Simulation summary

When the initial uptake of tetrakis(ethylmethylamido)hafnium with no inhibitor on pair of bare Pt(111) and, as its reference, amorphous SiO$_{2}$ with 4.1 OH/nm² (precursor partial pressure 10 Pa) is calculated with transition-state theory on rev-vdW-DF2//r²SCAN+rVV10 (no better than guessing on published processes) (remark: this method missed its lab check on sticking probabilities; first steps on ideal surfaces, not a film's selectivity; one patch of a glass that a learned potential made; the slab has a lower form; this approach missed its lab check on selectivity; uptake on Pt(111) may be too high; uptake on SiO2 may be too high), the lg of the substrate-to-substrate uptake rate ratio, Pt(111) divided by SiO$_{2}$, T = 150 °C is 0.0, the lg of the substrate-to-substrate uptake rate ratio, Pt(111) divided by SiO$_{2}$, T = 250 °C is 0.0 and the lg of the substrate-to-substrate uptake rate ratio, Pt(111) divided by SiO$_{2}$, T = 350 °C is 0.0.